r²SCAN predicts that Y$_{2}$MgRuC (P4/mmm) has a colour parameter L* of 77, an a* coordinate in CIELAB color space of 3, a CIELAB b* of 1 and a CIE 1976 a,b chroma of 3.

r²SCAN predicts that Ca$_{2}$RuAgN (P4/mmm) has a colour parameter L* of 80, an a* coordinate in CIELAB color space of 1, a CIELAB b* of 1 and a CIE 1976 a,b chroma of 2.

r²SCAN+rVV10 predicts that SrMgBi$_{2}$ (P4/nmm) has a colour parameter L* of 63, an a* coordinate in CIELAB color space of -1, a CIELAB b* of -15 and a CIE 1976 a,b chroma of 15.

r²SCAN+rVV10 predicts that Cs6PdSb2 (R-3m) has a colour parameter L* of 61, an a* coordinate in CIELAB color space of -4, a CIELAB b* of -6 and a CIE 1976 a,b chroma of 8.

r²SCAN gives antiperovskite Co$_{3}$SnC a colour parameter L* of 72, an a* coordinate in CIELAB color space of -7, a CIELAB b* of 7 and a CIE 1976 a,b chroma of 10.

r²SCAN predicts that TaW$_{14}$Mo (Cmmm) has a colour parameter L* of 79, an a* coordinate in CIELAB color space of 0.00, a CIELAB b* of 3 and a CIE 1976 a,b chroma of 3.

r²SCAN gives La$_{6}$O$_{5}$N (C2/m) a colour parameter L* of 85, an a* coordinate in CIELAB color space of -11, a CIELAB b* of 65 and a CIE 1976 a,b chroma of 66.

r²SCAN gives Pd$_{8}$Al$_{2}$Se (P4/mmm) a colour parameter L* of 84, an a* coordinate in CIELAB color space of 0.00, a CIELAB b* of 4 and a CIE 1976 a,b chroma of 4.